ordered Hg0.5Zn0.5S in P63mc, gold incorporated on the mercury sublattice, 1 in 8 by r²SCAN → lattice constant a 3.947 Å, lattice constant c 13.26 Å, mean distance from the doped site to its 4 nearest neighbours 2.459 Å, change in volume per atom -1.051 %
Ge in P-3m1, Si substituting for Ge, under -2% of biaxial strain in the (0001) plane, 1 in 36 by PBE → lattice constant a 3.983 Å, lattice constant c 6.740 Å, mean distance from the doped site to its 4 nearest neighbours 2.426 Å, change in volume per atom -0.188 %
Hf3Si2 in P4/mbm, titanium incorporated on the hafnium sublattice (6-fold site), 1 in 18 by r²SCAN → lattice constant a 6.986 Å, lattice constant c 3.636 Å, mean distance from the doped site to its 6 nearest neighbours 2.713 Å, change in volume per atom -0.800 %
YAlO3 in R-3c, Cd substituting for Al, 1 in 8 by PBE → lattice constant a 5.419 Å, lattice constant c 12.85 Å, mean distance from the doped site to its 6 nearest neighbours 2.178 Å, change in volume per atom 5.134 %
vacancy-ordered double perovskite cesium tellurium chloride, bismuth incorporated on the tellurium sublattice, 1 in 4 by r²SCAN → lattice constant a 10.57 Å, mean distance from the doped site to its 6 nearest neighbours 2.640 Å, change in volume per atom -0.206 %
β-cobalt by PBEsol → lattice constant a 3.475 Å, density 9.325 g/cm³, mean distance to the nearest neighbour 2.458 Å, shortest distance between two atoms 2.458 Å; vs measured: a = 3.55 Å (β, fcc), density = 8.8 g/cm³ (fcc, 298 K)
LaTiAl4 in P6/mmm by PBEsol → lattice constant a 4.450 Å, lattice constant c 6.873 Å, density 4.151 g/cm³, mean distance to the nearest neighbour 2.746 Å, shortest distance between two atoms 2.569 Å
CaPbTe2 in P4/mmm by PBE → lattice constant a 4.589 Å, lattice constant c 6.481 Å
zinc-blende indium arsenide by PBE → lattice constant a 6.189 Å, density 5.317 g/cm³, mean distance to the nearest neighbour 2.680 Å, mean distance from As to its 4 nearest neighbours 2.680 Å; vs measured: a = 6.058 Å (zincblende, 300 K), density = 5.66 g/cm³ (sphalerite)
TiVO3 in R3c, lead incorporated on the vanadium sublattice, 12.5% Pb by r²SCAN (remark: not the ground state) → lattice constant a 5.160 Å, lattice constant c 13.95 Å, mean distance from the doped site to its 6 nearest neighbours 2.426 Å, change in volume per atom 3.213 %
ZrOs in Pm-3m, cobalt incorporated on the osmium sublattice, 12.5% Co by PBE → lattice constant a 3.274 Å, mean distance from the doped site to its 8 nearest neighbours 2.823 Å, change in volume per atom -0.742 %
BiSb3Te6, germanium incorporated on the antimony sublattice (site 1 of 3) in a sheet, 1 in 6 by PBEsol → lattice constant a 4.215 Å, lattice constant b 7.320 Å, height between the outermost atoms 7.467 Å, mean distance from the doped site to its 6 nearest neighbours 2.968 Å, change in area per atom -1.895 %
Cd2Hg2ZnTe5 in R3m by r²SCAN → lattice constant a 4.577 Å, lattice constant c 56.23 Å
PtInSn in Pmmn by PBEsol → lattice constant a 4.533 Å, lattice constant b 4.541 Å, lattice constant c 12.75 Å, density 10.84 g/cm³, mean distance to the nearest neighbour 2.754 Å, shortest distance between two atoms 2.744 Å
Sn3GeSi2N8 in Pm by PBEsol → lattice constant a 8.233 Å, lattice constant b 3.176 Å, lattice constant c 8.263 Å
YLuTa2O8 in C2, Hf substituting for Ta (site 1 of 2), 1 in 4 by r²SCAN → lattice constant a 7.008 Å, lattice constant b 10.88 Å, lattice constant c 5.087 Å, mean distance from the doped site to its 4 nearest neighbours 2.004 Å, change in volume per atom 0.412 %